amorphous In-Ga mixed oxide with a molar In-to-Ga ratio of 2:1, In atom (bonded to 5 O and 1 H; to 6 O without the defect; 1.97 Å from the defect) at an O vacancy holding one H (charge +1; as H on metal; the missing O was bonded to 4 In; nearest metals In at 2.2 Å, In at 2.2 Å, In at 2.5 Å, In at 2.6 Å and Ga at 3.6 Å) | r2SCAN meta-GGA (remark: such values missed their lab check, which had only other elements; a learned potential made the glass) | C_Q(¹¹⁵In) -95 MHz | EFG tensor asymmetry 0.64
AlN(101̄0) with 1 ML OH atop surface Al and 1 ML H atop surface N (one per site), band of the C-H stretch of CH3 bonded to N (the 3rd highest in wavenumber of 3 such; one mode per cell) at the reacting site after the step O-H* + Hf(NMe2)4 → O-Hf(NMe2)3* + HNMe2, lateral cell size 0.9 nm² | r2SCAN+rVV10 (remark: noisy force constants; the product may have lower forms) | longitudinal interatomic force constant (Cartesian IFC) of the bond 26.0 eV/Å²